amorphous 1:4:1 indium-gallium-zinc oxide, Ga atom (bonded to 4 O; 2.56 Å from the defect) at interstitial H (charge -1; as H on metal; nearest metals In at 1.7 Å, Ga at 2.6 Å, In at 2.7 Å, Ga at 2.8 Å and Zn at 2.8 Å) by LAK on r²SCAN geometries (remark: such values missed their lab check; a learned potential made the glass; usually not the lowest form at this charge) → nuclear quadrupole coupling constant C_Q of ⁷¹Ga -8.1 MHz
amorphous InGaO_x (In/Ga = 1/5), Ga atom (bonded to 5 O; 3.66 Å from the defect) at an O vacancy holding two H (charge 0; as two H on metals; the missing O was bonded to 3 Ga; nearest metals Ga at 1.9 Å, Ga at 1.9 Å, Ga at 2.1 Å, Ga at 3.1 Å and Ga at 3.6 Å) by HSE06 on r²SCAN geometries (remark: such values missed their lab check; a learned potential made the glass) → nuclear quadrupole coupling constant C_Q of ⁷¹Ga -24.3 MHz
amorphous GaZnO_x (Ga/Zn = 5/1), Ga atom (bonded to 5 O; 3.54 Å from the defect) at an O vacancy (charge 0; the missing O was bonded to 3 Ga and 1 Zn; nearest metals Ga at 1.4 Å, Ga at 1.8 Å, Zn at 2.6 Å, Ga at 2.8 Å and Ga at 3.5 Å) by LAK on r²SCAN geometries (remark: such values missed their lab check; a learned potential made the glass; includes a lasting rearrangement of the glass) → nuclear quadrupole coupling constant C_Q of ⁷¹Ga 21.1 MHz
am-Ga₂O₃, Ga atom (bonded to 5 O; 3.89 Å from the defect) at an O vacancy (charge 0; the missing O was bonded to 3 Ga; nearest metals Ga at 1.4 Å, Ga at 1.5 Å, Ga at 2.8 Å, Ga at 3.2 Å and Ga at 3.3 Å) by r2SCAN (remark: such values missed their lab check; a learned potential made the glass) → nuclear quadrupole coupling constant C_Q of ⁷¹Ga -7.1 MHz, asymmetry parameter of the nuclear quadrupole interaction 0.69
amorphous Ga-Zn oxide (Ga:Zn = 1:1), Ga atom (bonded to 4 O; 3.35 Å from the defect) at an O vacancy (charge +2; the missing O was bonded to 2 Ga and 1 Zn; nearest metals Ga at 1.8 Å, Zn at 2.5 Å, Ga at 2.6 Å, Ga at 2.7 Å and Ga at 3.4 Å) by HSE06 on r²SCAN geometries (remark: such values missed their lab check; a learned potential made the glass; includes a lasting rearrangement of the glass; the sign means little, as η is near 1) → nuclear quadrupole coupling constant C_Q of ⁷¹Ga -19.3 MHz
amorphous GaZnO_x (Ga/Zn = 1/2), Ga atom (bonded to 4 O; 3.79 Å from the defect) at an O vacancy (charge +2; the missing O was bonded to 1 Ga and 2 Zn; nearest metals Zn at 1.7 Å, Ga at 2.6 Å, Zn at 3.1 Å, Zn at 3.2 Å and Ga at 3.3 Å) by r2SCAN (remark: such values missed their lab check; a learned potential made the glass) → nuclear quadrupole coupling constant C_Q of ⁷¹Ga -9.1 MHz, asymmetry parameter of the nuclear quadrupole interaction 0.59
amorphous GaZnO_x (Ga/Zn = 2/1), Ga atom (bonded to 4 O; 3.57 Å from the defect) at an O vacancy holding one H (charge +1; as H on metal; the missing O was bonded to 2 Ga and 1 Zn; nearest metals Ga at 1.7 Å, Zn at 1.8 Å, Ga at 3.0 Å, Zn at 3.3 Å and Ga at 3.5 Å) by LAK on r²SCAN geometries (remark: such values missed their lab check; a learned potential made the glass) → nuclear quadrupole coupling constant C_Q of ⁷¹Ga -6.7 MHz
amorphous In-Ga oxide (In:Ga = 1:1), Ga atom (bonded to 4 O; 3.61 Å from the defect) at an O vacancy with one H 3.4 Å away (charge -1; as H on metal; the missing O was bonded to 3 In and 1 Ga; the metals nearest to the vacant site are In at 1.5 Å, In at 2.0 Å, Ga at 2.2 Å, In at 3.3 Å and Ga at 3.6 Å) by HSE06 on r²SCAN geometries (remark: such values missed their lab check; a learned potential made the glass; metals trap two of the electrons, and in HSE06 such forms are almost never as stable as charge +1; the sign means little, as η is near 1) → nuclear quadrupole coupling constant C_Q of ⁷¹Ga 14.4 MHz
amorphous 1:2:1 indium-gallium-zinc oxide, Ga atom (bonded to 4 O; 3.85 Å from the defect) at an O vacancy with one H 3.9 Å away (charge -1; as H on metal; the missing O was bonded to 2 Ga and 1 Zn; the metals nearest to the vacant site are Ga at 1.3 Å, Ga at 2.1 Å, In at 2.1 Å, Ga at 3.3 Å and Ga at 3.4 Å) by r2SCAN (remark: such values missed their lab check; a learned potential made the glass; metals trap two of the electrons, and in HSE06 such forms are almost never as stable as charge +1) → nuclear quadrupole coupling constant C_Q of ⁷¹Ga 11.3 MHz, asymmetry parameter of the nuclear quadrupole interaction 0.65
amorphous InGaO_x (In/Ga = 1/2), Ga atom (neighbours O at 1.84, 1.95, 1.99 and 2.02 Å; H at 1.71 Å; nearest metal Ga at 2.97 Å; 1.71 Å from the defect) at an O vacancy holding one H (charge +1; as H on metal; the missing O was bonded to 3 In and 1 Ga; nearest metals Ga at 1.9 Å, In at 2.1 Å, In at 2.3 Å, In at 2.7 Å and In at 3.6 Å) by r2SCAN (remark: such values missed their lab check; a learned potential made the glass) → nuclear quadrupole coupling constant C_Q of ⁷¹Ga -7.3 MHz, asymmetry parameter of the nuclear quadrupole interaction 0.63